First-principles data

r²SCAN predicts that Sc2Pt2Ga3Si in Cm has a real permittivity ε′ at 633 nm of 4.2 and an imaginary part of the dielectric constant at a wavelength of 633 nm of 23. r²SCAN gives BaMgInSn2 in I-4m2 a real permittivity ε′ at 633 nm of 6.3 and an imaginary part of the dielectric constant at a wavelength of 633 nm of 25. r²SCAN gives La6Pt5Au in C2/m a real permittivity ε′ at 633 nm of -23 and an imaginary part of the dielectric constant at a wavelength of 633 nm of 20. r²SCAN gives MgAg3 in P63/mmc a real permittivity ε′ at 633 nm of -22 and an imaginary part of the dielectric constant at a wavelength of 633 nm of 4.3. r²SCAN gives Ca4Ga2Sn5 in P2/m a real permittivity ε′ at 633 nm of -0.30 and an imaginary part of the dielectric constant at a wavelength of 633 nm of 21. r²SCAN predicts that Cu4Au3Ga2 in C2/m has a real permittivity ε′ at 633 nm of -13 and an imaginary part of the dielectric constant at a wavelength of 633 nm of 13. r²SCAN gives Ta2NbAu2 in I4/mmm a real permittivity ε′ at 633 nm of 9.2 and an imaginary part of the dielectric constant at a wavelength of 633 nm of 22. r²SCAN predicts that Ba2Ni3CuSi2 in P3m1 has a real permittivity ε′ at 633 nm of -2.1 and an imaginary part of the dielectric constant at a wavelength of 633 nm of 12. r²SCAN predicts that Zr2Au in C2/m has a real permittivity ε′ at 633 nm of -1.8 and an imaginary part of the dielectric constant at a wavelength of 633 nm of 23. r²SCAN predicts that Ca2Zn4GaAl3 in P-4m2 has a real permittivity ε′ at 633 nm of 1.2 and an imaginary part of the dielectric constant at a wavelength of 633 nm of 24. r²SCAN predicts that Hf2ZrIn in P4/mmm has a real permittivity ε′ at 633 nm of -7.6 and an imaginary part of the dielectric constant at a wavelength of 633 nm of 22. r²SCAN predicts that Hf2BN in Cmcm has a real permittivity ε′ at 633 nm of -4.9 and an imaginary part of the dielectric constant at a wavelength of 633 nm of 17.